| formula | case | theory | result |
|---|---|---|---|
| fifth intermediate in the aqueous cleavage of the Si-N bond of Si(CH3)(NH2)2-NHSiH3 (a cluster model of SiCN) by two HF | 3 further explicit waters, etchant at 1 mol/L, its parts already together, associative path; at this point: adduct | ωB97M-V/SMD//B3LYP-D4 | WBI(Si–N_leaving) 0.37; q_IAO(central Si) 1.74 e; leaving N atom charge (IAO) -0.91 e |
| first saddle point along the path for aqueous-phase Si–N cleavage by OH⁻ in a SiF3–NHSiH3 cluster representing silicon nitride | 1 further explicit water, etchant at 1 mol/L, associative path; at this point: Si-O forms and 2 H transfers | ωB97M-V/SMD//B3LYP-D4 | WBI(Si–N_leaving) 0.90; q_IAO(central Si) 2.04 e; leaving N atom charge (IAO) -1.25 e; Wiberg bond order (WBO) of the forming silicon–oxygen bond 0.07 |